First-principles data

Task: estimate the r2SCAN result for Li2Ti2O5 [C2/m].
Answer: absolute value of the nuclear quadrupole coupling constant of titanium 16.9 MHz and highest-frequency Ti NQR line 3.25 MHz

Task: estimate the r2SCAN+rVV10 result for C12H8N4NiO2 [P21/c].
Answer: absolute value of the nuclear quadrupole coupling constant of oxygen 6.99 MHz and highest-frequency O NQR line 1.91 MHz

Task: estimate the r2SCAN result for Rh2GeSb [Pmc21].
Answer: absolute value of the nuclear quadrupole coupling constant of antimony 141 MHz and highest-frequency Sb NQR line 38.8 MHz

Q: What does r2SCAN+rVV10 give for La8As3NSe4 [R-3m]?
A: The absolute value of the nuclear quadrupole coupling constant of nitrogen is 0.126 MHz and the highest-frequency N NQR line is 0.095 MHz.

Task: estimate the r2SCAN result for Sr2MgAg3Ge4 [P-4m2].
Answer: absolute value of the nuclear quadrupole coupling constant of magnesium 2.10 MHz and highest-frequency Mg NQR line 0.631 MHz

Task: estimate the r2SCAN result for CaCu2GaSi [Imm2].
Answer: absolute value of the nuclear quadrupole coupling constant of gallium 9.55 MHz, highest-frequency Ga NQR line 4.86 MHz, main component V_zz of the EFG tensor at Si -1.06 ×10²¹ V/m² and asymmetry parameter of the electric field gradient at Si 0.03

Q: What does r2SCAN give for Ba2YbTaO6 [Fm-3m]?
A: The absolute value of the nuclear quadrupole coupling constant of tantalum is 49.1 MHz, the highest-frequency Ta NQR line is 10.5 MHz, the main component V_zz of the EFG tensor at O is -0.38 ×10²¹ V/m², the asymmetry parameter of the electric field gradient at O is 0.76, the absolute value of the nuclear quadrupole coupling constant of oxygen is 0.235 MHz and the highest-frequency O NQR line is 0.065 MHz.

Q: What does r2SCAN+rVV10 give for GaH4Br [P1]?
A: The absolute value of the nuclear quadrupole coupling constant of bromine is 66.7 MHz and the highest-frequency Br NQR line is 33.4 MHz.

Task: estimate the r2SCAN+rVV10 result for KBiSnBr6 [P42nm].
Answer: absolute value of the nuclear quadrupole coupling constant of bismuth 48.7 MHz, highest-frequency Bi NQR line 7.55 MHz, main component V_zz of the EFG tensor at Sn -2.24 ×10²¹ V/m² and asymmetry parameter of the electric field gradient at Sn 0.76

Task: estimate the r2SCAN result for LiSrLaS3 [Pnma].
Answer: absolute value of the nuclear quadrupole coupling constant of strontium 10.9 MHz, highest-frequency Sr NQR line 1.81 MHz, main component V_zz of the EFG tensor at La -4.11 ×10²¹ V/m², asymmetry parameter of the electric field gradient at La 0.50, absolute value of the nuclear quadrupole coupling constant of lanthanum 20.5 MHz and highest-frequency La NQR line 4.27 MHz

Task: estimate the r2SCAN result for Y4MgAg2Zn [R-3m].
Answer: absolute value of the nuclear quadrupole coupling constant of zinc 6.05 MHz and highest-frequency Zn NQR line 1.81 MHz

Q: What does r2SCAN give for Pd2Pt5Al [I4/mmm]?
A: The absolute value of the nuclear quadrupole coupling constant of aluminum is 2.03 MHz and the highest-frequency Al NQR line is 0.610 MHz.

Q: What does r2SCAN give for BiZrSbO6 [P-31c]?
A: The absolute value of the nuclear quadrupole coupling constant of zirconium is 34.5 MHz, the highest-frequency Zr NQR line is 10.4 MHz, the main component V_zz of the EFG tensor at Sb is 3.22 ×10²¹ V/m², the asymmetry parameter of the electric field gradient at Sb is 0.00, the absolute value of the nuclear quadrupole coupling constant of antimony is 42.3 MHz and the highest-frequency Sb NQR line is 12.7 MHz.

Q: What does r2SCAN+rVV10 give for Sr6Bi2NSe [P21/c]?
A: The absolute value of the nuclear quadrupole coupling constant of nitrogen is 0.299 MHz, the highest-frequency N NQR line is 0.276 MHz, the main component V_zz of the EFG tensor at Se is -2.34 ×10²¹ V/m² and the asymmetry parameter of the electric field gradient at Se is 0.98.

Task: estimate the r2SCAN+rVV10 result for Rb2SrCdI6 [R-3].
Answer: absolute value of the nuclear quadrupole coupling constant of strontium 12.2 MHz, highest-frequency Sr NQR line 2.04 MHz, main component V_zz of the EFG tensor at Cd 0.70 ×10²¹ V/m², asymmetry parameter of the electric field gradient at Cd 0.00, main component V_zz of the EFG tensor at I 24.6 ×10²¹ V/m² and asymmetry parameter of the electric field gradient at I 0.02

Task: estimate the r2SCAN result for Ag3SCl [P21].
Answer: absolute value of the nuclear quadrupole coupling constant of chlorine 11.7 MHz and highest-frequency Cl NQR line 6.23 MHz